Relaxed structures from a DFT study of Mo on Ga's site in GaAs (F-43m)

They can include metastable forms and reference structures, such as a clean host or a free molecule. Learned potentials proposed many of the starting structures, and made any amorphous part.

A periodic cell (As128Ga127Mo, charge +1, net moment 2 μB), relaxed in HSE06:
256
Lattice="-11.3671 11.3671 11.3671 11.3671 -11.3671 11.3671 11.3671 11.3671 -11.3671" pbc="T T T"
Ga 11.34 8.505 -8.504
Ga 8.506 11.341 -8.506
As 7.101 7.101 -7.102
As 12.791 7.103 -7.103
As 9.944 9.945 -7.091
As 7.103 12.79 -7.103
Ga 5.68 5.68 -5.68
Ga 11.36 5.681 -5.681
Ga 8.517 8.517 -5.674
Ga 5.681 11.36 -5.682
As 7.103 4.262 -4.261
As 12.786 4.264 -4.264
As 4.261 7.104 -4.261
As 9.945 7.103 -4.259
As 7.103 9.945 -4.259
As 4.264 12.787 -4.264
Ga 2.85 17.041 -2.85
Ga 5.688 2.839 -2.839
Ga 11.365 2.842 -2.842
Ga 17.04 2.85 -2.85
Ga 2.839 5.688 -2.839
Ga 8.523 5.681 -2.838
Ga 14.205 5.686 -2.844
Ga 5.681 8.524 -2.839
Ga 11.365 8.524 -2.838
Ga 2.843 11.366 -2.843
Ga 8.525 11.365 -2.839
Ga 5.686 14.205 -2.844
As 1.427 1.429 -1.426
As 7.109 1.421 -1.42
As 12.786 1.421 -1.421
As 18.458 1.423 -1.423
As 4.265 4.265 -1.423
As 9.947 4.263 -1.42
As 15.625 4.264 -1.422
As 1.421 7.11 -1.421
As 7.103 7.103 -1.42
As 12.787 7.104 -1.42
As 4.263 9.947 -1.42
As 9.945 9.945 -1.42
As 1.422 12.787 -1.422
As 7.105 12.787 -1.421
As 4.264 15.626 -1.422
As 1.423 18.459 -1.423
Mo 0.001 0.001 0
Ga 5.695 0.001 0.001
Ga 11.366 0 0
Ga 17.038 0 0
Ga 8.529 2.843 0.002
Ga 14.205 2.842 -0.002
Ga 2.863 2.863 0.028
Ga 0.001 5.696 0
Ga 5.686 5.687 0.007
Ga 11.367 5.683 0
Ga 2.843 8.53 0.002
Ga 8.524 8.525 0.002
Ga 0 11.367 0
Ga 5.684 11.368 0
Ga 2.842 14.205 -0.002
Ga 0 17.039 0
As 1.427 -1.426 1.427
As 7.109 -1.42 1.422
As 12.786 -1.422 1.422
As 18.458 -1.423 1.423
As -1.426 1.428 1.427
As 4.276 1.424 1.424
As 9.947 1.422 1.422
As 15.625 1.421 1.421
As 1.424 4.277 1.424
As 7.108 4.265 1.423
As 12.787 4.262 1.42
As -1.421 7.109 1.421
As 4.265 7.109 1.423
As 9.946 7.105 1.42
As 1.421 9.948 1.422
As 7.104 9.947 1.42
As -1.422 12.786 1.422
As 4.262 12.787 1.42
As 1.421 15.625 1.421
As -1.423 18.459 1.423
Ga 17.04 -2.85 2.849
Ga 5.687 -2.839 2.839
Ga 11.365 -2.843 2.843
Ga 8.529 0.002 2.843
Ga 14.205 -0.002 2.842
Ga 11.368 2.842 2.843
Ga 17.047 2.838 2.839
Ga -2.839 5.688 2.839
Ga 8.529 5.687 2.844
Ga 14.21 5.68 2.838
Ga 0.002 8.529 2.843
Ga 5.687 8.529 2.844
Ga 11.368 8.524 2.838
Ga -2.843 11.365 2.843
Ga 2.842 11.369 2.843
Ga 8.524 11.369 2.838
Ga -0.002 14.205 2.843
Ga 5.68 14.211 2.838
Ga -2.85 17.04 2.85
Ga 2.838 17.047 2.839
Ga 2.862 0.027 2.863
Ga 0.027 2.863 2.863
Ga 5.694 2.851 2.851
Ga 2.85 5.695 2.851
As 7.103 -4.261 4.262
As 12.787 -4.264 4.264
As 4.264 -1.423 4.265
As 9.947 -1.42 4.263
As 15.626 -1.422 4.264
As 1.424 1.424 4.276
As 7.108 1.422 4.266
As 12.787 1.42 4.262
As -1.424 4.264 4.264
As 4.266 4.267 4.267
As 9.947 4.264 4.264
As 15.631 4.261 4.261
As -4.261 7.103 4.261
As 1.422 7.109 4.265
As 7.106 7.106 4.265
As 12.789 7.102 4.259
As -1.421 9.947 4.263
As 4.264 9.947 4.264
As 9.946 9.947 4.258
As -4.265 12.787 4.264
As 1.42 12.787 4.263
As 7.102 12.789 4.259
As -1.423 15.626 4.265
As 4.261 15.631 4.261
Ga 5.679 -5.68 5.68
Ga 11.36 -5.681 5.681
Ga 2.839 -2.839 5.688
Ga 8.523 -2.838 5.681
Ga 14.205 -2.843 5.686
Ga 0.001 0 5.696
Ga 5.686 0.007 5.687
Ga 11.367 0 5.684
Ga -2.839 2.839 5.687
Ga 8.529 2.844 5.688
Ga 14.211 2.838 5.68
Ga 2.85 2.85 5.695
Ga -5.68 5.68 5.68
Ga 0.006 5.686 5.686
Ga 5.688 5.688 5.688
Ga 11.373 5.681 5.682
Ga -2.839 8.523 5.681
Ga 2.843 8.529 5.687
Ga 8.528 8.529 5.68
Ga -5.682 11.36 5.681
Ga -0.001 11.367 5.684
Ga 5.681 11.374 5.682
Ga -2.844 14.205 5.687
Ga 2.838 14.211 5.68
As 7.101 -7.101 7.102
As 12.791 -7.102 7.103
As 4.261 -4.261 7.104
As 9.945 -4.259 7.103
As 1.421 -1.421 7.11
As 7.103 -1.421 7.104
As 12.787 -1.42 7.105
As -1.421 1.421 7.109
As 4.265 1.422 7.109
As 9.947 1.42 7.105
As -4.261 4.261 7.103
As 1.422 4.265 7.109
As 7.106 4.264 7.107
As 12.789 4.259 7.102
As -7.102 7.101 7.101
As -1.421 7.103 7.103
As 4.264 7.106 7.107
As 9.943 7.103 7.104
As -4.26 9.945 7.103
As 1.419 9.947 7.105
As 7.103 9.944 7.103
As -7.103 12.791 7.103
As -1.421 12.787 7.105
As 4.258 12.789 7.103
Ga 11.34 -8.504 8.504
Ga 8.517 -5.673 8.517
Ga 5.68 -2.839 8.524
Ga 11.366 -2.838 8.525
Ga 2.843 0.002 8.53
Ga 8.525 0.001 8.525
Ga 0.002 2.843 8.529
Ga 5.687 2.844 8.53
Ga 11.369 2.838 8.525
Ga -2.839 5.681 8.524
Ga 2.844 5.686 8.529
Ga 8.529 5.68 8.529
Ga -5.674 8.517 8.517
Ga 0.001 8.524 8.525
Ga 5.679 8.528 8.529
Ga 11.394 8.506 8.505
Ga -8.505 11.341 8.505
Ga -2.839 11.365 8.525
Ga 2.837 11.369 8.525
Ga 8.505 11.394 8.505
As 9.944 -7.091 9.944
As 7.102 -4.259 9.946
As 4.262 -1.421 9.948
As 9.945 -1.42 9.946
As 1.421 1.421 9.948
As 7.105 1.42 9.947
As -1.421 4.263 9.947
As 4.264 4.264 9.948
As 9.946 4.258 9.947
As -4.26 7.103 9.945
As 1.419 7.104 9.947
As 7.103 7.103 9.944
As -7.091 9.945 9.944
As -1.42 9.945 9.946
As 4.257 9.946 9.946
As 9.941 9.941 9.941
Ga 8.505 -8.504 11.34
Ga -8.505 8.505 11.34
Ga 5.681 -5.682 11.36
Ga 2.842 -2.843 11.366
Ga 8.524 -2.839 11.366
Ga 0 0 11.367
Ga 5.683 0 11.368
Ga -2.843 2.843 11.366
Ga 2.842 2.842 11.369
Ga 8.524 2.838 11.369
Ga -5.682 5.681 11.361
Ga -0.001 5.683 11.367
Ga 5.681 5.681 11.374
Ga -2.839 8.525 11.366
Ga 2.838 8.524 11.369
Ga 8.505 8.506 11.394
As 7.103 -7.103 12.791
As 4.264 -4.265 12.787
As 1.421 -1.422 12.787
As 7.104 -1.421 12.788
As -1.422 1.422 12.787
As 4.262 1.42 12.788
As -4.265 4.264 12.787
As 1.42 4.262 12.787
As 7.102 4.259 12.789
As -7.103 7.103 12.791
As -1.421 7.105 12.788
As 4.258 7.102 12.789
Ga 5.686 -2.844 14.206
Ga 2.842 -0.002 14.205
Ga -0.002 2.843 14.205
Ga 5.68 2.838 14.211
Ga -2.844 5.687 14.206
Ga 2.838 5.68 14.211
As 4.264 -1.422 15.626
As 1.421 1.421 15.625
As -1.423 4.265 15.626
As 4.261 4.261 15.631
Ga 2.849 -2.85 17.041
Ga 0 0 17.039
Ga -2.851 2.85 17.04
Ga 2.839 2.839 17.047
As 1.423 -1.422 18.458
As -1.423 1.424 18.458

A periodic cell (As128Ga127Mo, net moment 3 μB), relaxed in r2SCAN:
256
Lattice="-11.3357 11.3357 11.3357 11.3357 -11.3357 11.3357 11.3357 11.3357 -11.3357" pbc="T T T"
Ga 11.339 8.517 -8.51
Ga 8.514 11.338 -8.511
As 7.085 7.086 -7.085
As 12.753 7.093 -7.09
As 9.92 9.921 -7.083
As 7.091 12.752 -7.089
Ga 5.668 5.668 -5.669
Ga 11.334 5.674 -5.672
Ga 8.502 8.503 -5.668
Ga 5.672 11.333 -5.671
As 7.085 4.251 -4.252
As 12.751 4.255 -4.254
As 4.251 7.085 -4.252
As 9.919 7.086 -4.251
As 7.085 9.919 -4.251
As 4.254 12.752 -4.253
Ga 5.669 2.836 -2.833
Ga 11.335 2.836 -2.836
Ga 17.004 2.833 -2.834
Ga 2.836 5.668 -2.832
Ga 8.503 5.668 -2.835
Ga 14.17 5.667 -2.833
Ga 5.667 8.502 -2.834
Ga 11.337 8.502 -2.834
Ga 2.836 11.336 -2.835
Ga 8.501 11.337 -2.834
Ga 5.667 14.171 -2.833
Ga 2.832 17.008 -2.832
As 1.428 1.428 -1.362
As 7.084 1.417 -1.417
As 12.752 1.418 -1.418
As 15.587 4.249 -1.417
As 4.267 4.266 -1.418
As 9.919 4.252 -1.417
As 1.417 7.083 -1.417
As 7.092 7.092 -1.419
As 12.753 7.084 -1.416
As 4.251 9.919 -1.417
As 9.92 9.92 -1.418
As 1.418 12.753 -1.417
As 7.084 12.754 -1.417
As 4.249 15.589 -1.417
Ga 5.668 0.004 0.004
Ga 11.336 -0.001 -0.001
Ga 8.502 2.833 -0.002
Ga 14.17 2.833 0
Ga 2.86 2.858 0.014
Ga 0.003 5.666 0.004
Ga 5.678 5.678 0
Ga 11.336 5.667 0
Ga 2.833 8.502 -0.001
Ga 8.506 8.506 0.001
Ga -0.001 11.336 -0.001
Ga 5.667 11.337 0
Ga 11.334 11.334 0.001
Ga 2.833 14.172 -0.001
As 1.436 -1.356 1.437
As 7.085 -1.417 1.418
As 12.752 -1.418 1.419
As -1.362 1.43 1.43
As 4.261 1.424 1.427
As 9.918 1.413 1.413
As 15.587 1.415 1.416
As 12.754 4.25 1.416
As 1.424 4.259 1.425
As 7.088 4.253 1.415
As -1.417 7.083 1.418
As 4.252 7.087 1.415
As 9.92 7.085 1.416
As 1.412 9.917 1.413
As 7.085 9.921 1.416
As -1.418 12.753 1.418
As 4.249 12.754 1.416
As 1.415 15.589 1.415
Ga 5.67 -2.833 2.838
Ga 11.335 -2.836 2.837
Ga 17.005 -2.833 2.833
Ga 8.502 -0.002 2.835
Ga 14.17 -0.001 2.834
Ga 5.677 2.838 2.839
Ga 11.337 2.826 2.827
Ga 17.005 2.831 2.833
Ga -2.832 5.668 2.837
Ga 2.837 5.675 2.838
Ga 8.503 5.667 2.83
Ga 14.172 5.667 2.833
Ga -0.002 8.502 2.834
Ga 5.666 8.503 2.83
Ga 11.337 8.5 2.834
Ga -2.835 11.335 2.836
Ga 2.825 11.337 2.825
Ga 8.5 11.337 2.833
Ga -0.001 14.172 2.833
Ga 5.666 14.173 2.832
Ga -2.832 17.008 2.832
Ga 2.831 17.007 2.832
Ga 2.867 0.012 2.868
Ga 0.014 2.858 2.863
As 9.918 4.238 4.238
As 15.588 4.249 4.25
As 7.081 7.081 4.243
As 12.754 7.083 4.25
As 4.236 9.917 4.237
As 9.917 9.917 4.248
As 1.415 12.754 4.249
As 7.081 12.755 4.248
As -1.418 15.589 4.249
As 4.248 15.589 4.249
As 7.086 -4.253 4.252
As 12.751 -4.254 4.255
As 4.273 -1.42 4.274
As 9.919 -1.418 4.252
As 15.587 -1.418 4.25
As 1.427 1.424 4.263
As 7.089 1.415 4.254
As 12.754 1.416 4.251
As -1.419 4.267 4.269
As 4.252 4.252 4.253
As -4.252 7.084 4.251
As 1.415 7.087 4.253
As -1.418 9.919 4.252
As -4.254 12.752 4.255
Ga 11.337 5.648 5.648
Ga 5.644 11.338 5.645
Ga 5.667 -5.669 5.668
Ga 11.333 -5.672 5.673
Ga 2.837 -2.833 5.671
Ga 8.503 -2.835 5.669
Ga 14.17 -2.834 5.668
Ga 0.004 0.003 5.668
Ga 5.682 -0.001 5.683
Ga 11.337 0 5.669
Ga -2.833 2.837 5.67
Ga 2.839 2.838 5.678
Ga 8.504 2.831 5.668
Ga 14.171 2.833 5.668
Ga -5.669 5.668 5.668
Ga -0.001 5.679 5.68
Ga 5.667 5.667 5.668
Ga -2.835 8.502 5.668
Ga 2.829 8.503 5.667
Ga 8.496 8.497 5.657
Ga -5.672 11.334 5.672
Ga -0.001 11.337 5.668
Ga 11.332 11.333 5.666
Ga -2.834 14.171 5.667
Ga 2.831 14.172 5.667
As 7.046 9.909 7.047
As 7.085 -7.085 7.085
As 12.753 -7.092 7.092
As 4.251 -4.253 7.086
As 9.919 -4.252 7.087
As 1.417 -1.417 7.086
As 7.095 -1.419 7.095
As 12.753 -1.417 7.085
As -1.418 1.417 7.085
As 4.254 1.415 7.089
As 9.921 1.417 7.087
As 7.081 4.244 7.082
As -4.253 4.251 7.086
As 1.414 4.253 7.089
As 12.754 4.251 7.084
As -7.086 7.086 7.086
As -1.419 7.092 7.093
As 4.243 7.081 7.081
As 9.909 7.052 7.051
As -4.252 9.919 7.086
As 1.415 9.921 7.086
As 12.747 9.918 7.086
As 9.915 12.748 7.084
As -7.09 12.752 7.091
As -1.417 12.754 7.084
As 4.248 12.755 7.082
Ga 11.336 -8.513 8.512
Ga 8.503 -5.67 8.503
Ga 5.669 -2.835 8.504
Ga 11.337 -2.835 8.503
Ga 2.834 -0.002 8.503
Ga 8.508 0 8.508
Ga -0.002 2.833 8.503
Ga 5.667 2.83 8.505
Ga 11.338 2.835 8.502
Ga -2.835 5.668 8.503
Ga 2.83 5.667 8.504
Ga 8.496 5.658 8.497
Ga -5.669 8.503 8.503
Ga 0 8.506 8.507
Ga 5.657 8.496 8.497
Ga 11.329 8.459 8.456
Ga -8.511 11.337 8.513
Ga -2.834 11.337 8.502
Ga 2.833 11.337 8.501
Ga 8.451 11.331 8.45
As 9.805 9.816 9.802
As 9.92 -7.086 9.92
As 7.086 -4.252 9.92
As 4.252 -1.418 9.92
As 9.921 -1.419 9.922
As 1.413 1.413 9.919
As 7.086 1.416 9.922
As 4.238 4.238 9.918
As 9.918 4.25 9.918
As -1.418 4.251 9.92
As -4.252 7.086 9.92
As 1.416 7.086 9.921
As 7.052 7.052 9.91
As 12.747 7.091 9.918
As -7.084 9.922 9.92
As -1.419 9.92 9.921
As 4.248 9.917 9.917
As 7.085 12.747 9.916
Ga 8.513 -8.513 11.336
Ga 5.673 -5.673 11.334
Ga 2.836 -2.836 11.336
Ga 8.502 -2.835 11.337
Ga 5.668 0 11.337
Ga -2.836 2.836 11.336
Ga 2.826 2.826 11.337
Ga 8.501 2.835 11.338
Ga 5.647 5.648 11.337
Ga -5.673 5.674 11.335
Ga -0.001 5.668 11.337
Ga 11.333 5.67 11.333
Ga -8.511 8.518 11.339
Ga -2.834 8.502 11.337
Ga 2.833 8.501 11.338
Ga 8.457 8.462 11.328
Mo 11.254 11.25 11.256
Ga 5.666 11.333 11.333
As 9.918 7.091 12.747
As 7.086 9.918 12.748
As 7.092 -7.092 12.753
As 4.255 -4.255 12.752
As 1.418 -1.418 12.753
As 7.085 -1.418 12.754
As -1.418 1.418 12.753
As 4.25 1.416 12.754
As 1.416 4.25 12.754
As -4.255 4.255 12.751
As 7.083 4.251 12.755
As -7.091 7.093 12.754
As -1.417 7.085 12.754
As 4.249 7.083 12.755
Ga 5.668 -2.835 14.17
Ga 2.834 -0.001 14.171
Ga -0.001 2.833 14.171
Ga 5.667 2.833 14.172
Ga -2.834 5.668 14.17
Ga 2.832 5.667 14.172
As 4.25 -1.418 15.587
As 1.416 1.415 15.587
As -1.418 4.25 15.587
As 4.249 4.25 15.588
Ga 2.833 -2.833 17.005
Ga -2.835 2.834 17.003
Ga 2.832 2.832 17.005

A periodic cell (As128Ga127Mo, net moment 3 μB), relaxed in HSE06:
256
Lattice="-11.3671 11.3671 11.3671 11.3671 -11.3671 11.3671 11.3671 11.3671 -11.3671" pbc="T T T"
Ga 11.386 8.535 -8.509
Ga 8.527 11.361 -8.529
As 7.103 7.109 -7.104
As 12.795 7.101 -7.093
As 9.948 9.948 -7.099
As 7.107 12.787 -7.108
Ga 5.683 5.684 -5.684
Ga 11.365 5.684 -5.679
Ga 8.524 8.527 -5.681
Ga 5.683 11.366 -5.685
As 7.102 4.262 -4.263
As 12.785 4.264 -4.261
As 4.259 7.1 -4.261
As 9.944 7.106 -4.261
As 7.101 9.946 -4.261
As 4.262 12.79 -4.264
As 9.945 12.787 -4.26
Ga 5.683 2.84 -2.84
Ga 11.365 2.841 -2.842
Ga 17.037 2.847 -2.847
Ga 2.839 5.675 -2.84
Ga 8.523 5.683 -2.841
Ga 14.206 5.684 -2.838
Ga 5.68 8.523 -2.841
Ga 11.365 8.526 -2.84
Ga 2.841 11.369 -2.842
Ga 8.521 11.369 -2.841
Ga 5.679 14.214 -2.842
Ga 2.834 17.071 -2.836
As 1.395 1.396 -1.395
As 7.106 1.42 -1.422
As 12.786 1.42 -1.422
As 4.259 4.253 -1.418
As 9.946 4.263 -1.421
As 15.624 4.264 -1.419
As 1.419 7.097 -1.42
As 7.101 7.102 -1.421
As 12.786 7.106 -1.419
As 4.259 9.945 -1.421
As 9.943 9.947 -1.421
As 1.42 12.792 -1.421
As 7.099 12.791 -1.421
As 4.258 15.64 -1.423
As 1.412 18.502 -1.414
Ga 5.689 0.001 0.005
Ga 11.366 -0.001 0
Ga 2.841 2.823 0.008
Ga 8.527 2.841 -0.001
Ga 14.206 2.841 0.001
Ga 19.892 2.823 -0.009
Ga -0.001 5.672 0
Ga 5.68 5.679 -0.001
Ga 11.366 5.684 0
Ga 17.052 5.679 0
Ga 2.838 8.522 -0.003
Ga 8.522 8.525 -0.001
Ga -0.001 11.37 0
Ga 5.678 11.369 -0.002
Ga 2.838 14.217 -0.003
Ga -0.001 17.067 0
As 7.11 -1.421 1.424
As 12.786 -1.42 1.423
As 18.464 -1.419 1.417
As -1.396 1.396 1.395
As 4.278 1.421 1.434
As 9.946 1.42 1.421
As 15.626 1.42 1.421
As 1.421 4.252 1.422
As 7.108 4.264 1.419
As 12.786 4.263 1.421
As 18.474 4.253 1.417
As -1.421 7.097 1.42
As 4.258 7.099 1.417
As 9.946 7.106 1.419
As 1.413 9.943 1.413
As 7.099 9.946 1.417
As -1.422 12.792 1.421
As 4.256 12.792 1.416
As 9.945 12.787 1.419
As 1.418 15.639 1.419
As -1.414 18.502 1.413
As 1.534 -1.394 1.534
Ga 11.367 -2.842 2.844
Ga 17.047 -2.84 2.842
Ga 8.528 0 2.846
Ga 14.206 0.001 2.845
Ga 0.008 2.822 2.84
Ga 5.695 2.847 2.846
Ga 11.367 2.841 2.841
Ga 17.05 2.84 2.84
Ga -2.841 5.674 2.84
Ga 2.84 5.678 2.84
Ga 8.526 5.684 2.838
Ga 14.209 5.683 2.841
Ga -0.004 8.521 2.839
Ga 5.677 8.523 2.834
Ga 11.367 8.526 2.839
Ga -2.843 11.369 2.841
Ga 2.826 11.371 2.826
Ga 8.52 11.367 2.838
Ga -0.003 14.217 2.839
Ga 5.679 14.212 2.836
Ga -2.836 17.071 2.835
Ga 2.843 17.053 2.843
Ga 5.696 -2.843 2.85
Ga 2.931 0.016 2.932
As 4.237 9.942 4.237
As 7.113 -4.267 4.267
As 12.787 -4.265 4.265
As 4.32 -1.432 4.321
As 9.948 -1.421 4.267
As 15.626 -1.421 4.265
As 1.433 1.421 4.279
As 7.112 1.423 4.27
As 12.787 1.424 4.266
As -1.418 4.252 4.259
As 4.263 4.261 4.264
As 9.947 4.263 4.26
As 15.63 4.262 4.262
As -4.261 7.099 4.26
As 1.416 7.099 4.259
As 7.098 7.1 4.253
As 12.788 7.106 4.26
As -1.422 9.945 4.26
As 9.942 9.946 4.256
As -4.265 12.79 4.263
As 1.415 12.792 4.257
As 7.096 12.79 4.254
As -1.423 15.64 4.258
As 4.262 15.631 4.262
Ga 5.645 11.371 5.645
Ga 5.684 -5.684 5.684
Ga 2.849 -2.843 5.697
Ga 8.532 -2.844 5.689
Ga 14.207 -2.844 5.686
Ga 0.004 0 5.69
Ga 5.72 0.004 5.721
Ga 11.368 0.002 5.688
Ga -2.841 2.84 5.683
Ga 2.846 2.847 5.695
Ga 8.53 2.845 5.686
Ga 14.208 2.847 5.687
Ga -5.685 5.684 5.684
Ga -0.002 5.678 5.681
Ga 5.681 5.683 5.682
Ga 11.367 5.684 5.678
Ga -2.842 8.523 5.68
Ga 2.833 8.523 5.678
Ga 8.515 8.524 5.669
Ga -5.686 11.366 5.684
Ga -0.003 11.369 5.679
Ga 11.361 11.368 5.677
Ga -2.843 14.214 5.68
Ga 2.835 14.212 5.68
As 7.045 9.935 7.046
As 4.267 -4.267 7.113
As 9.949 -4.268 7.108
As 1.423 -1.421 7.11
As 7.128 -1.425 7.129
As 12.787 -1.422 7.107
As 4.269 1.422 7.113
As 9.95 1.425 7.109
As -4.264 4.262 7.103
As 1.418 4.263 7.109
As 7.103 4.263 7.104
As 12.788 4.273 7.108
As -7.105 7.109 7.104
As -1.422 7.102 7.101
As 4.252 7.1 7.099
As 9.937 7.101 7.091
As -4.261 9.946 7.102
As 1.416 9.946 7.1
As -7.109 12.787 7.108
As -1.422 12.791 7.1
As 4.253 12.79 7.097
As 9.932 12.788 7.088
As 7.102 15.628 7.103
Ga 8.433 11.383 8.434
Ga 8.525 -5.69 8.526
Ga 5.688 -2.844 8.532
Ga 11.369 -2.846 8.528
Ga 2.845 0 8.529
Ga 8.539 0.003 8.54
Ga -0.002 2.841 8.527
Ga 5.686 2.845 8.531
Ga 11.368 2.85 8.527
Ga -2.842 5.683 8.524
Ga 2.837 5.684 8.527
Ga 8.522 5.685 8.523
Ga -5.682 8.527 8.525
Ga -0.002 8.525 8.522
Ga 5.668 8.524 8.516
Ga 11.346 8.534 8.508
Ga -8.529 11.361 8.528
Ga -2.841 11.369 8.522
Ga 2.837 11.367 8.521
As 9.83 9.971 9.831
As 9.944 -7.115 9.945
As 7.107 -4.268 9.949
As 4.266 -1.421 9.949
As 1.42 1.42 9.947
As -1.422 4.263 9.946
As 4.259 4.263 9.947
As 9.947 4.272 9.948
As -4.261 7.106 9.944
As 1.418 7.106 9.947
As 7.09 7.101 9.938
As -7.099 9.948 9.949
As -1.421 9.947 9.943
As 4.255 9.946 9.943
As 7.087 12.788 9.933
As 9.952 -1.424 9.953
As 7.109 1.425 9.951
Ga 8.506 8.533 11.348
Ga 2.843 -2.842 11.368
Ga 8.527 -2.846 11.369
Ga -0.001 -0.001 11.367
Ga 5.687 0.002 11.369
Ga -2.843 2.841 11.366
Ga 2.84 2.841 11.368
Ga 8.526 2.85 11.369
Ga -5.679 5.684 11.366
Ga -0.001 5.684 11.367
Ga 5.677 5.683 11.368
Ga -8.509 8.534 11.386
Ga -2.84 8.526 11.366
Ga 2.838 8.526 11.368
Mo 11.365 11.219 11.365
Ga 5.676 11.368 11.362
As 4.264 -4.265 12.787
As 1.422 -1.42 12.787
As 7.106 -1.422 12.788
As 4.266 1.424 12.788
As -4.261 4.264 12.786
As 1.42 4.263 12.787
As 7.107 4.273 12.789
As -7.093 7.101 12.796
As -1.42 7.106 12.787
As 4.259 7.105 12.789
Ga 5.686 -2.844 14.208
Ga 2.844 0.001 14.207
Ga 0 2.841 14.207
Ga 5.686 2.847 14.208
Ga -2.839 5.684 14.207
Ga 2.84 5.683 14.21
As 4.264 -1.421 15.627
As 1.42 1.42 15.627
As -1.42 4.263 15.625
As 4.261 4.262 15.631
Ga 2.841 -2.84 17.048
Ga -2.848 2.847 17.039
Ga 2.839 2.84 17.051
Ga -0.001 5.678 17.053
As 1.417 -1.419 18.465
As 1.416 4.253 18.475
Ga -0.01 2.822 19.893
